Calculated properties

AsS2 (C2) by r2SCAN+rVV10 and r2SCAN -> effective longitudinal optical phonon frequency 30 meV